Relaxed structures from a DFT study of these cases:
- O on N's site with added H near the interface of Al2O3 on Al0.25Ga0.75N(0001)
- O on N's site near the interface of Al2O3 on Al0.25Ga0.75N(0001)

They can include metastable forms and reference structures, such as a clean host or a free molecule. Learned potentials proposed many of the starting structures, and made any amorphous part.

A periodic cell (Al71Ga56H4N74O80, net moment 1 μB), relaxed in HSE06:
285
Lattice="11.4785 0 0 -0.4415 11.47 0 -0.3357 -0.4538 23.5157" pbc="T T T"
N 3.489 0.886 0.012
N 5.574 3.18 0.035
N 2.527 3.999 0.117
N 10.946 4.797 0.11
N 7.839 5.496 0.066
N 0.798 10.091 0.059
N 0.354 1.684 0.2
N 8.72 2.399 0.15
N 4.708 6.292 0.201
N 6.918 8.594 0.185
N 3.945 9.329 0.25
N 6.533 0.164 0.315
N 1.733 7.084 0.277
N 10.037 7.846 0.325
N 9.112 10.923 0.325
Al 5.173 1.459 0.718
Ga 2.181 2.179 0.718
Ga 10.471 3.009 0.744
Ga 7.346 3.72 0.683
Ga 4.319 4.466 0.759
Ga 1.217 5.258 0.796
Ga 9.567 6.002 0.804
Ga 6.535 6.765 0.777
Al 3.484 7.574 0.843
Ga 0.352 8.353 0.849
Ga 2.562 10.622 0.751
Ga 10.953 11.339 0.801
Al 8.28 0.72 0.878
Ga 8.663 9.095 0.897
Al 5.662 9.836 0.858
N 5.17 1.395 2.665
N 2.15 2.17 2.703
N 10.509 2.973 2.699
N 7.393 3.728 2.684
N 4.314 4.492 2.72
N 6.518 6.8 2.733
N 3.394 7.561 2.731
N 5.656 9.891 2.745
N 2.546 10.666 2.713
N 10.943 11.37 2.747
N 8.237 0.684 2.757
N 1.232 5.306 2.751
N 9.606 6.015 2.76
N 0.388 8.308 2.791
N 8.72 9.092 2.814
Al 6.499 0.182 3.332
Al 3.446 0.924 3.312
Ga 0.351 1.697 3.333
Ga 8.729 2.477 3.348
Ga 5.635 3.195 3.312
Ga 2.547 3.987 3.322
Ga 4.749 6.285 3.348
Ga 3.865 9.366 3.342
Ga 10.942 4.749 3.373
Ga 7.826 5.504 3.353
Al 1.677 7.047 3.369
Ga 10.063 7.807 3.379
Ga 6.949 8.579 3.402
Ga 0.804 10.115 3.391
Ga 9.158 10.89 3.389
N 6.52 0.178 5.237
N 3.41 0.889 5.245
N 0.309 1.722 5.313
N 8.783 2.477 5.311
N 5.644 3.214 5.274
N 2.544 3.983 5.294
N 10.923 4.707 5.337
N 7.807 5.545 5.31
N 4.793 6.313 5.309
N 1.662 7.035 5.271
N 10.032 7.839 5.332
N 3.837 9.386 5.296
N 0.823 10.128 5.341
N 9.173 10.839 5.345
N 6.986 8.563 5.355
Ga 2.1 2.192 5.817
Ga 8.286 0.681 5.92
Ga 5.182 1.432 5.891
Al 10.498 2.964 5.942
Ga 7.415 3.735 5.913
Ga 4.325 4.507 5.885
Ga 1.213 5.258 5.943
Ga 9.6 6.028 5.918
Al 6.528 6.807 5.907
Ga 3.426 7.58 5.911
Ga 0.344 8.326 5.933
Al 8.732 9.086 5.928
Ga 5.631 9.868 5.909
Al 2.548 10.624 5.915
Ga 11.387 -0.086 5.959
N 5.151 1.451 7.849
N 4.258 4.484 7.831
N 6.53 6.807 7.797
N 8.754 9.103 7.827
N 2.564 10.609 7.822
N -0.043 -0.035 7.922
N 8.286 0.709 7.883
N 10.502 2.907 7.858
N 7.434 3.702 7.87
N 1.247 5.22 7.924
N 9.617 6.013 7.863
N 3.43 7.62 7.867
N 0.346 8.319 7.885
N 5.583 9.879 7.86
O 2.017 2.265 7.975
Ga 5.629 3.239 8.445
Ga 4.757 6.3 8.414
Ga 6.962 8.62 8.437
Ga 6.509 0.19 8.502
Ga 3.453 0.864 8.544
Al 8.742 2.452 8.46
Al 2.571 4.008 8.496
Ga 10.901 4.724 8.512
Ga 7.84 5.526 8.469
Ga 1.676 7.057 8.509
Ga 10.056 7.795 8.507
Al 3.861 9.368 8.468
Ga 0.805 10.092 8.545
Ga 9.195 10.887 8.501
Al 0.286 1.69 8.572
N 8.777 2.473 10.343
N 4.769 6.278 10.335
N 5.604 3.271 10.38
N 2.651 3.976 10.389
N 7.81 5.539 10.419
N 6.938 8.701 10.373
N 3.853 9.416 10.365
N 9.218 10.885 10.448
N 6.461 0.208 10.465
N 3.365 0.894 10.485
N 0.304 1.689 10.498
N 10.872 4.701 10.482
N 1.693 7.028 10.484
N 10.061 7.761 10.456
N 0.851 10.044 10.509
Ga 7.406 3.72 10.921
Ga 1.228 5.203 10.897
Ga 5.131 1.517 11.043
Al 4.388 4.564 10.992
Ga 6.504 6.87 10.96
Ga 3.495 7.596 10.974
Ga 8.747 9.108 11.003
Al 5.595 9.909 10.989
Ga 8.284 0.69 11.056
Ga 2.081 2.234 11.083
Al 10.452 2.94 11.052
Al 2.552 10.593 11.123
Ga -0.06 -0.189 11.195
Ga 9.535 6.014 11.179
Ga 0.338 8.253 11.153
H 8.315 0.717 12.596
O 1.161 4.989 12.724
O 6.606 7.353 12.724
O 5.334 9.908 12.729
O 7.334 3.364 12.752
O 4.739 4.762 12.756
O 3.884 7.482 12.775
O 9.075 8.959 12.826
O 4.734 2.026 12.853
O 10.403 2.978 12.875
O 2.594 10.787 12.914
O 1.876 2.43 12.995
O 9.001 6.112 13.014
O -0.237 10.723 12.998
O 0.237 7.872 13.056
Al 5.692 3.385 13.634
Al 8.164 7.648 13.56
Al 0.506 3.569 13.675
Al 5.33 8.294 13.696
Al 8.753 2.849 13.755
Al 3.998 6.042 13.8
Al 0.839 6.37 13.791
Al 4.17 10.733 13.837
Al 3.324 2.163 13.994
Al 10.58 9.19 13.953
Al 1.142 11.151 14.198
O 8.695 1.277 14.624
O -0.364 5.347 14.596
O 2.415 6.17 14.651
O 5.549 0.401 14.818
Al 9.333 5.704 14.8
O 6.974 8.561 14.756
O 4.156 3.528 14.852
O 5.112 6.78 14.914
O 4.253 9.305 14.869
O 3.104 0.686 14.999
O 9.601 7.6 14.992
O 0.445 0.798 15.07
O 6.699 2.909 15.086
O 9.026 3.954 15.055
O 0.752 9.646 15.129
O 9.484 10.194 15.12
Al 10.173 0.446 15.263
Al 7.051 1.081 15.437
O 0.849 3.35 15.405
O 7.526 5.85 15.539
Al 8.015 9.54 15.842
Al 6.517 7.239 16.01
Al 7.504 4.138 16.187
Al -0.116 4.74 16.331
Al 4.52 0.751 16.358
Al 2.362 6.347 16.421
O 7.277 11.008 16.407
Al 0.553 1.929 16.561
Al 4.357 3.856 16.595
Al 4.034 9.027 16.558
O 2.519 8.098 16.732
O 10.314 1.286 16.782
O 9.752 5.689 16.819
Al 0.992 9.104 16.776
O 0.745 6.142 16.863
Al 9.648 7.47 16.912
O 6.158 1.331 17.035
O 7.991 8.172 16.981
O 3.821 2.261 17.139
O 5.934 4.412 17.236
O 5.313 7.944 17.223
O 3.272 5.111 17.291
O 10.809 8.774 17.304
O 3.956 10.658 17.299
O -0.203 3.412 17.555
O 8.495 3.704 17.67
Al 7.168 0.282 17.93
O 1.51 1.327 18.002
Al 9.614 2.385 17.954
O 1.565 9.803 18.362
O 8.49 1.103 18.647
Al 9.081 5.244 18.561
Al 3.266 2.234 18.818
O 9.726 7.11 18.861
Al 5.065 7.583 18.946
Al 10.28 9.211 18.977
Al 1.521 -0.086 19.102
Al 5.888 4.547 19.058
O 5.902 10.703 19.087
O 2.104 3.592 19.217
Al 2.924 5.22 19.245
O 8.682 10.018 19.215
Al 4.083 10.568 19.214
O -0.634 10.924 19.184
Al 0.276 3.362 19.338
O 4.646 5.921 19.304
O 3.739 8.73 19.261
O 1.681 6.562 19.355
O 3.397 0.523 19.47
O 10.554 2.062 19.482
O 4.783 3.195 19.532
O 10.642 4.841 19.5
Al 1.942 8.366 19.525
Al 9.844 0.392 19.565
O 7.527 5.12 19.575
Al -0.186 6.573 19.694
Al 7.107 9.603 19.726
O 6.489 8.014 19.809
O 0.116 8.427 19.955
O 1.582 -0.349 21.016
O 6.706 2.001 21.22
O 0.541 3.527 21.218
O 3.039 5.038 21.173
O 3.979 10.527 21.187
O 9.282 0.526 21.289
O 2.044 8.586 21.343
O 3.398 2.2 21.424
Al 5.219 2.854 21.418
O 5.786 4.679 21.418
Al 3.179 0.373 21.544
O 8.926 3.765 21.475
Al 7.583 5.044 21.514
O 10.807 6.287 21.456
O 7.229 9.673 21.495
O 8.01 6.842 21.606
O 4.816 7.557 21.596
O 10.016 9.195 21.62
Al 0.47 9.516 21.625
Al 2.234 3.554 21.747
Al 10.584 4.465 21.707
Al 8.322 2.037 21.77
Al 4.462 5.812 21.849
Al 6.617 7.991 21.756
Al 3.665 8.92 21.9
Al 9.62 7.458 22.014
Al 8.74 10.393 22.022
H 0.014 1.208 22.696
H 6.228 -0.312 22.807
H 1.368 6.656 22.774

A periodic cell (Al71Ga56H4N74O80, net moment 1 μB), relaxed in HSE06:
285
Lattice="11.4785 0 0 -0.4415 11.47 0 -0.3357 -0.4538 23.5157" pbc="T T T"
N 3.496 0.88 0.006
N 5.582 3.179 0.028
N 2.532 3.998 0.113
N 10.949 4.794 0.112
N 7.843 5.493 0.073
N 0.799 10.084 0.053
N 0.356 1.679 0.194
N 8.724 2.396 0.153
N 4.715 6.289 0.203
N 6.924 8.59 0.19
N 3.954 9.322 0.247
N 6.544 0.156 0.309
N 1.738 7.081 0.28
N 10.041 7.842 0.33
N 9.117 10.918 0.327
Al 5.187 1.455 0.704
Ga 2.185 2.175 0.707
Ga 10.477 3.005 0.746
Ga 7.351 3.716 0.688
Ga 2.566 10.61 0.736
Ga 4.325 4.461 0.757
Ga 1.221 5.255 0.796
Ga 9.572 5.998 0.811
Ga 6.54 6.762 0.784
Al 3.49 7.569 0.847
Ga 10.959 11.334 0.8
Al 8.287 0.715 0.882
Ga 0.357 8.348 0.854
Ga 8.668 9.092 0.903
Al 5.667 9.832 0.861
N 5.193 1.393 2.639
N 2.161 2.16 2.681
N 10.516 2.97 2.698
N 7.401 3.723 2.689
N 4.323 4.486 2.713
N 1.235 5.301 2.747
N 6.522 6.795 2.741
N 3.399 7.551 2.736
N 5.66 9.887 2.748
N 2.548 10.644 2.687
N 10.951 11.364 2.742
N 8.248 0.679 2.762
N 9.611 6.01 2.767
N 0.393 8.302 2.796
N 8.725 9.089 2.821
Al 6.507 0.18 3.334
Al 3.467 0.905 3.265
Ga 0.366 1.693 3.332
Ga 5.64 3.188 3.311
Ga 2.553 3.976 3.313
Ga 3.867 9.36 3.344
Ga 8.74 2.473 3.354
Ga 10.95 4.743 3.379
Ga 7.832 5.499 3.359
Ga 4.752 6.275 3.354
Al 1.681 7.037 3.375
Ga 10.069 7.802 3.384
Ga 6.953 8.575 3.407
Ga 0.812 10.112 3.39
Ga 9.17 10.888 3.397
N 3.477 0.826 5.144
N 6.536 0.174 5.24
N 0.319 1.721 5.289
N 8.791 2.476 5.319
N 5.646 3.209 5.276
N 2.548 3.981 5.26
N 10.929 4.702 5.345
N 7.813 5.541 5.316
N 4.795 6.3 5.317
N 1.662 7.026 5.278
N 10.036 7.834 5.338
N 3.842 9.368 5.299
N 0.829 10.125 5.341
N 6.991 8.558 5.36
N 9.187 10.838 5.354
Ga 2.168 2.139 5.837
Ga 8.294 0.678 5.923
Ga 5.175 1.42 5.881
Al 10.52 2.951 5.947
Ga 7.415 3.729 5.914
Ga 4.309 4.489 5.891
Ga 1.228 5.235 5.946
Ga 9.606 6.022 5.923
Al 6.529 6.801 5.91
Ga 3.429 7.57 5.913
Ga 0.349 8.325 5.934
Al 8.738 9.085 5.931
Ga 5.632 9.866 5.907
Al 2.559 10.629 5.904
Ga -0.071 -0.068 5.966
N 5.143 1.451 7.846
N 4.242 4.484 7.843
N 6.526 6.806 7.801
N 8.751 9.101 7.83
N 2.558 10.618 7.82
N -0.05 -0.027 7.937
N 8.281 0.709 7.888
N 10.498 2.904 7.871
N 7.427 3.703 7.872
N 1.246 5.222 7.934
N 9.615 6.012 7.869
N 3.426 7.622 7.872
N 0.344 8.322 7.889
N 5.58 9.88 7.859
O 1.956 2.303 8.37
Ga 5.617 3.239 8.443
Ga 4.752 6.298 8.418
Ga 6.956 8.621 8.437
Ga 6.496 0.194 8.5
Ga 3.401 0.912 8.512
Al 8.737 2.455 8.463
Ga 10.9 4.721 8.518
Ga 7.836 5.525 8.471
Ga 1.672 7.059 8.511
Ga 10.054 7.795 8.508
Al 3.853 9.379 8.467
Ga 0.803 10.1 8.544
Ga 9.19 10.887 8.503
Al 0.263 1.691 8.639
Al 2.56 4.015 8.557
N 8.766 2.477 10.349
N 4.767 6.287 10.34
N 5.594 3.279 10.382
N 7.805 5.543 10.422
N 6.931 8.706 10.372
N 3.846 9.421 10.365
N 6.452 0.213 10.463
N 3.361 0.897 10.482
N 2.656 4.019 10.453
N 10.869 4.702 10.491
N 1.685 7.039 10.488
N 10.056 7.764 10.457
N 0.841 10.053 10.511
N 9.206 10.885 10.45
N 0.263 1.676 10.567
Ga 7.396 3.722 10.923
Ga 1.221 5.219 10.923
Ga 5.116 1.521 11.033
Al 4.389 4.578 11.014
Ga 6.501 6.877 10.961
Ga 3.49 7.604 10.974
Ga 8.739 9.11 11.003
Al 5.586 9.915 10.989
Ga 8.274 0.691 11.059
Ga 2.071 2.242 11.065
Al 10.434 2.944 11.079
Al 2.546 10.607 11.116
Ga -0.077 -0.187 11.213
Ga 9.53 6.018 11.18
Ga 0.332 8.264 11.154
H 8.312 0.714 12.598
O 1.135 4.995 12.745
O 6.601 7.362 12.725
O 5.324 9.916 12.73
O 7.33 3.375 12.756
O 4.747 4.773 12.774
O 3.877 7.487 12.777
O 9.071 8.963 12.826
O 4.737 2.027 12.85
O 10.389 2.991 12.897
O 2.585 10.79 12.911
O 1.875 2.431 13
O 8.999 6.118 13.016
O -0.245 10.719 13.007
O 0.232 7.876 13.056
Al 5.69 3.385 13.64
Al 8.157 7.655 13.562
Al 0.51 3.554 13.678
Al 5.324 8.304 13.697
Al 8.74 2.859 13.773
Al 3.995 6.053 13.807
Al 0.828 6.378 13.807
Al 4.158 10.744 13.841
Al 3.326 2.159 13.989
Al 10.574 9.191 13.957
Al 1.139 11.15 14.2
O 8.695 1.28 14.628
O -0.375 5.375 14.622
O 2.411 6.174 14.658
O 5.551 0.405 14.82
Al 9.326 5.714 14.806
O 6.97 8.569 14.758
O 4.158 3.516 14.858
O 5.108 6.793 14.918
O 4.245 9.312 14.871
O 3.11 0.678 14.994
O 9.59 7.611 14.997
O 0.447 0.802 15.074
O 6.708 2.912 15.087
O 9.025 3.965 15.07
O 0.75 9.646 15.134
O 9.483 10.199 15.123
Al 10.173 0.45 15.265
Al 7.052 1.082 15.441
O 0.837 3.357 15.41
O 7.52 5.857 15.543
Al 8.014 9.545 15.845
Al 6.513 7.247 16.012
Al 7.503 4.143 16.196
Al -0.125 4.746 16.34
Al 4.522 0.752 16.361
Al 2.357 6.345 16.43
O 7.277 11.012 16.41
Al 0.55 1.934 16.567
Al 4.355 3.852 16.6
Al 4.03 9.027 16.56
O 2.516 8.097 16.737
O 10.312 1.29 16.785
O 9.742 5.699 16.835
Al 0.989 9.106 16.782
O 0.743 6.139 16.885
Al 9.642 7.477 16.921
O 6.158 1.334 17.039
O 7.986 8.179 16.987
O 3.818 2.258 17.145
O 5.933 4.411 17.239
O 5.311 7.947 17.227
O 3.272 5.109 17.294
O 10.807 8.776 17.31
O 3.957 10.658 17.301
O -0.207 3.415 17.562
O 8.493 3.705 17.678
Al 7.168 0.285 17.934
O 1.506 1.328 18.007
Al 9.612 2.387 17.96
O 1.568 9.804 18.365
Al 9.079 5.247 18.569
O 8.49 1.104 18.652
Al 3.268 2.234 18.825
O 9.726 7.123 18.876
Al 5.068 7.584 18.949
Al 10.277 9.206 18.987
Al 1.52 -0.087 19.104
Al 5.889 4.547 19.062
O 5.903 10.704 19.089
O 2.105 3.592 19.222
Al 2.927 5.22 19.248
O 8.681 10.02 19.22
Al 4.084 10.567 19.215
O -0.635 10.921 19.189
Al 0.276 3.363 19.342
O 4.648 5.92 19.304
O 3.742 8.73 19.264
O 1.686 6.563 19.362
O 3.397 0.522 19.472
O 10.554 2.062 19.488
O 4.786 3.195 19.534
O 10.641 4.844 19.506
Al 1.946 8.366 19.528
Al 9.844 0.39 19.568
O 7.527 5.123 19.58
Al -0.182 6.575 19.698
Al 7.106 9.603 19.729
O 6.493 8.013 19.81
O 0.122 8.429 19.96
O 1.584 -0.351 21.017
O 6.712 2.001 21.218
O 0.543 3.528 21.22
O 3.044 5.038 21.174
O 3.983 10.525 21.186
O 9.284 0.523 21.293
O 2.05 8.585 21.345
O 3.4 2.199 21.421
Al 5.224 2.853 21.421
O 5.79 4.678 21.42
Al 3.182 0.37 21.541
O 8.929 3.764 21.478
Al 7.586 5.042 21.52
O 10.812 6.288 21.461
O 7.228 9.671 21.499
O 8.014 6.838 21.611
O 4.823 7.553 21.596
O 10.014 9.191 21.617
Al 0.472 9.512 21.623
Al 2.238 3.554 21.745
Al 10.586 4.465 21.711
Al 8.326 2.035 21.773
Al 6.622 7.987 21.759
Al 4.467 5.81 21.852
Al 3.672 8.917 21.898
Al 9.623 7.456 22.019
Al 8.741 10.389 22.024
H 0.008 1.202 22.691
H 6.248 -0.33 22.802
H 1.373 6.656 22.777

A periodic cell (Al71Ga56H5N74O80), relaxed in r2SCAN:
286
Lattice="11.4785 0 0 -0.4415 11.47 0 -0.3357 -0.4538 23.5157" pbc="T T T"
N 3.486 0.887 0.013
N 5.575 3.177 0.035
N 8.716 2.399 0.147
N 2.525 4.002 0.121
N 10.942 4.797 0.106
N 7.839 5.494 0.065
N 0.795 10.092 0.056
N 0.349 1.684 0.193
N 4.709 6.291 0.195
N 6.915 8.593 0.181
N 6.529 0.165 0.31
N 1.73 7.083 0.266
N 10.035 7.843 0.322
N 3.944 9.33 0.251
N 9.105 10.922 0.327
Al 5.169 1.459 0.723
Ga 2.176 2.18 0.716
Ga 10.467 3.009 0.741
Ga 7.344 3.719 0.686
Ga 4.322 4.466 0.758
Ga 1.211 5.259 0.793
Ga 9.565 6 0.807
Ga 6.535 6.763 0.776
Al 3.482 7.572 0.835
Ga 0.348 8.352 0.843
Ga 2.559 10.623 0.752
Ga 10.948 11.339 0.797
Al 8.274 0.721 0.877
Ga 8.661 9.09 0.894
Al 5.662 9.838 0.855
N 5.161 1.392 2.669
N 2.144 2.173 2.698
N 10.503 2.971 2.696
N 7.389 3.723 2.688
N 4.316 4.49 2.717
N 1.226 5.31 2.746
N 6.517 6.797 2.731
N 3.39 7.555 2.721
N 5.656 9.894 2.741
N 2.544 10.667 2.714
N 10.936 11.37 2.741
N 8.225 0.685 2.757
N 9.604 6.011 2.761
N 0.384 8.306 2.783
N 8.716 9.086 2.809
Al 6.49 0.184 3.343
Al 3.435 0.928 3.322
Ga 0.347 1.697 3.332
Ga 5.631 3.188 3.321
Ga 2.544 3.994 3.312
Ga 4.747 6.285 3.344
Ga 3.866 9.359 3.332
Ga 8.727 2.474 3.356
Ga 10.941 4.744 3.377
Ga 7.824 5.499 3.357
Al 1.674 7.05 3.366
Ga 10.062 7.805 3.378
Ga 6.944 8.578 3.401
Ga 0.798 10.113 3.384
Ga 9.146 10.889 3.38
N 6.498 0.181 5.247
N 3.384 0.896 5.252
N 0.304 1.719 5.297
N 8.783 2.472 5.318
N 5.636 3.2 5.284
N 2.545 4.007 5.267
N 10.923 4.698 5.34
N 7.805 5.535 5.311
N 4.794 6.313 5.301
N 1.658 7.044 5.264
N 10.028 7.833 5.329
N 3.841 9.378 5.276
N 0.816 10.125 5.325
N 9.147 10.833 5.327
N 6.981 8.556 5.351
Ga 2.088 2.226 5.813
Ga 11.366 -0.095 5.934
Ga 8.269 0.677 5.926
Ga 5.148 1.423 5.924
Ga 7.41 3.724 5.923
Ga 4.326 4.51 5.879
Ga 1.211 5.271 5.941
Ga 9.6 6.02 5.92
Al 6.528 6.801 5.906
Ga 3.426 7.578 5.909
Ga 0.339 8.332 5.939
Al 8.725 9.08 5.924
Ga 5.625 9.861 5.914
Al 2.548 10.61 5.909
Al 10.505 2.95 5.964
O 1.99 2.469 7.764
N 4.275 4.489 7.821
N 6.535 6.796 7.794
N 8.744 9.083 7.819
N 2.599 10.517 7.781
N 11.359 -0.071 7.863
N 8.253 0.706 7.885
N 5.069 1.429 7.883
N 10.533 2.873 7.877
N 7.432 3.679 7.877
N 1.239 5.262 7.917
N 9.616 6 7.862
N 3.44 7.595 7.862
N 0.341 8.331 7.886
N 5.589 9.864 7.864
Ga 4.767 6.289 8.413
Ga 6.965 8.607 8.441
Ga 6.474 0.189 8.511
Al 8.764 2.436 8.471
Ga 5.613 3.212 8.454
Al 2.571 4.048 8.454
Ga 10.906 4.704 8.506
Ga 7.839 5.51 8.468
Ga 1.671 7.078 8.507
Ga 10.059 7.789 8.502
Al 3.871 9.336 8.468
Ga 0.807 10.137 8.531
Ga 9.169 10.875 8.484
Ga 3.348 0.778 8.626
Al 0.405 1.617 8.574
H 1.747 0.651 9.036
N 4.771 6.267 10.332
N 8.781 2.467 10.356
N 5.615 3.265 10.389
N 2.649 3.957 10.357
N 7.817 5.535 10.417
N 6.944 8.689 10.377
N 3.864 9.401 10.371
N 9.228 10.88 10.436
N 6.483 0.196 10.474
N 0.293 1.71 10.542
N 10.876 4.703 10.48
N 1.698 7.024 10.481
N 10.066 7.759 10.451
N 0.864 10.043 10.511
N 3.448 0.88 10.595
Ga 7.415 3.717 10.923
Ga 1.236 5.193 10.885
Al 4.384 4.55 10.982
Ga 6.507 6.857 10.961
Ga 3.499 7.585 10.979
Ga 8.756 9.107 10.997
Al 5.604 9.899 10.994
Ga 8.301 0.677 11.065
Ga 5.177 1.514 11.087
Ga 2.098 2.204 11.09
Al 10.455 2.944 11.062
Ga 0.345 8.259 11.142
Ga -0.048 -0.178 11.187
Ga 9.544 6.014 11.172
Al 2.567 10.58 11.154
H 8.332 0.684 12.6
O 4.74 4.764 12.741
O 1.179 4.997 12.718
O 6.603 7.331 12.728
O 5.342 9.892 12.735
O 7.351 3.381 12.763
O 3.874 7.464 12.784
O 9.071 8.96 12.822
O 4.769 2.041 12.896
O 10.411 2.995 12.888
O 2.594 10.755 12.949
O 1.893 2.442 13.004
O 9.011 6.107 13.008
O 0.237 7.88 13.048
O -0.241 10.732 12.996
Al 5.708 3.414 13.641
Al 8.162 7.644 13.556
Al 0.525 3.573 13.675
Al 5.325 8.272 13.7
Al 8.772 2.857 13.76
Al 3.985 6.015 13.812
Al 0.843 6.38 13.781
Al 4.183 10.716 13.846
Al 10.578 9.197 13.946
Al 3.337 2.191 14.009
Al 1.148 11.16 14.198
O 8.691 1.284 14.629
O -0.354 5.356 14.6
O 2.403 6.174 14.665
O 5.551 0.387 14.83
Al 9.341 5.703 14.796
O 6.969 8.554 14.757
O 4.147 3.589 14.852
O 5.108 6.757 14.921
O 4.254 9.288 14.877
O 3.099 0.717 15.015
O 9.604 7.599 14.989
O 0.441 0.808 15.062
O 6.688 2.919 15.102
O 9.039 3.952 15.071
O 0.753 9.656 15.131
O 9.477 10.193 15.119
Al 10.169 0.447 15.262
Al 7.046 1.089 15.443
O 0.868 3.36 15.41
O 7.53 5.848 15.525
Al 8.004 9.544 15.846
Al 6.513 7.228 16.014
Al 7.506 4.141 16.194
Al -0.114 4.743 16.335
Al 4.512 0.76 16.361
Al 2.351 6.356 16.433
O 7.272 11.012 16.418
Al 0.558 1.931 16.555
Al 4.357 3.884 16.597
Al 4.032 9.029 16.567
O 2.513 8.104 16.745
O 10.313 1.281 16.786
O 9.749 5.695 16.825
Al 0.991 9.122 16.78
O 0.738 6.141 16.896
Al 9.65 7.476 16.908
O 6.151 1.343 17.046
O 7.989 8.17 16.985
O 3.821 2.284 17.132
O 5.937 4.437 17.241
O 5.312 7.941 17.226
O 3.271 5.129 17.305
O 10.809 8.782 17.303
O 3.951 10.664 17.301
O -0.208 3.412 17.555
O 8.49 3.705 17.678
Al 7.163 0.293 17.939
O 1.516 1.328 17.994
Al 9.613 2.387 17.956
O 1.571 9.814 18.368
Al 9.079 5.253 18.563
O 8.485 1.113 18.659
Al 3.266 2.24 18.809
O 9.725 7.123 18.871
Al 5.066 7.581 18.948
Al 10.272 9.207 18.978
Al 1.518 -0.079 19.103
Al 5.89 4.55 19.064
O 5.898 10.708 19.092
O 2.102 3.595 19.211
Al 2.921 5.225 19.247
O 8.677 10.023 19.207
Al 4.082 10.575 19.217
O -0.635 10.923 19.182
Al 0.277 3.364 19.337
O 4.646 5.921 19.321
O 3.743 8.734 19.264
O 1.686 6.568 19.365
O 3.399 0.532 19.473
O 10.559 2.061 19.486
O 4.785 3.192 19.53
O 10.641 4.844 19.504
Al 1.945 8.371 19.526
Al 9.845 0.392 19.565
O 7.528 5.13 19.579
Al -0.18 6.578 19.694
Al 7.104 9.602 19.72
O 6.497 8.008 19.805
O 0.119 8.434 19.955
O 1.577 -0.34 21.02
O 6.703 1.984 21.215
O 0.54 3.523 21.22
O 3.033 5.039 21.176
O 3.981 10.534 21.192
O 9.287 0.526 21.291
O 2.045 8.592 21.346
O 3.397 2.205 21.43
Al 5.218 2.848 21.413
O 5.788 4.673 21.417
Al 3.177 0.379 21.547
O 8.924 3.763 21.468
Al 7.584 5.045 21.513
O 10.816 6.291 21.459
O 7.223 9.677 21.493
O 8.012 6.841 21.606
O 4.817 7.56 21.594
O 10.01 9.197 21.616
Al 0.467 9.519 21.622
Al 10.583 4.465 21.701
Al 8.322 2.034 21.764
Al 2.231 3.555 21.754
Al 4.463 5.812 21.841
Al 6.618 7.991 21.752
Al 3.667 8.924 21.902
Al 9.622 7.459 22.011
Al 8.736 10.394 22.024
H 0.009 1.209 22.686
H 6.222 -0.305 22.8
H 1.358 6.652 22.761
